Computed values

gas-phase dissociative electron attachment e⁻ + Ru(allyl)(cod) → Ru(allyl)⁻ + cod, cod: 1,5-cyclooctadiene by r2SCAN-D4//ωB97X-D3(BJ) (remark: not checked against measurements; a ground state's spin is unsure; lacks the spin-orbit correction) → thermochemical threshold energy at 0 K 2.90 eV